Computed values

Compound  Functional  Remark  D-band centre of top-layer Cu relative to the Fermi level [eV]  D-band centre of top-layer Mo relative to the Fermi level [eV]
Mo-doped Cu(111) with 0.25 ML Mo substituted in the surface layer  PBEsol  the added element's arrangement is assumed  -2.92  -0.54